First-principles data

With r2SCAN+D3(BJ), we obtain for an ultrathin sheet of ordered ZrSe<sub>1.5</sub>Te<sub>0.5</sub> (space group Cm, no. 8) (2-layer slab) an electron affinity (EA) of 5.1 eV. Calculations on a (111)-oriented surface of TaFr<sub>2</sub>Cl<sub>6</sub> (space group Fm-3m, no. 225) (d<sub>slab</sub> = 18.0 Å) with r²SCAN yield a WF of 3.1 eV.